Calculated properties

When rhombohedral ZrMgN2 (R-3m) is calculated with WC, the calculated minimum vertical band gap is 2.050 eV.